{"compound": "Sr6CaHf(BO3)6", "space_group": "#148", "method": "r2SCANh, of the electrons alone, at long wavelengths", "birefringence Δn": 0.020, "index of refraction": 1.718}
{"compound": "monoclinic Cu2GeS3", "method": "r2SCAN, of the electrons alone, at long wavelengths", "birefringence Δn": 0.253, "index of refraction": 3.394}
{"compound": "chalcopyrite ZnSnAs2", "method": "r2SCAN, of the electrons alone, at long wavelengths", "birefringence Δn": 0.008, "index of refraction": 3.739}
{"compound": "ZnInAsTe", "space_group": "R3m", "method": "r2SCANh, of the electrons alone, at long wavelengths", "birefringence Δn": 0.037, "index of refraction": 3.073}